In-Ga-O in the amorphous phase (In:Ga at. ratio 2:1), O atom (bonded to 3 In; 2.86 Å from the defect) at an O vacancy holding one H (charge +1; as H on metal; the missing O was bonded to 1 In and 2 Ga; nearest metals In at 1.6 Å, Ga at 1.9 Å, Ga at 3.2 Å, In at 3.2 Å and Ga at 3.3 Å) by HSE06 on r²SCAN geometries (remark: such values missed their lab check; a learned potential made the glass; includes a lasting rearrangement of the glass) => ¹⁷O QCC (C_Q) 4.93 MHz